Calculated properties

When cubic NaBa2O6Br [Fm-3m] is calculated with DFT (PBEsol), the B0 is 90 GPa.

When Cd2Al3GaS8 [C2] is calculated with PET-MAD-S 1.6 (machine-learned potential), the B0 is 44 GPa.

We ran MACE-MPA-0 (machine-learned potential) on tetragonal TaS [I4_1md] and found that its B0 is 264 GPa.

When orthorhombic Zr3AlSe [Cmcm] (with the lattice vectors of Zr3AlS) is calculated with PET-OMAD-S (machine-learned potential) (remark: doubtful: it relaxed to a cell whose proportions differ from the given one's by over 8%), the B0 is 127 GPa.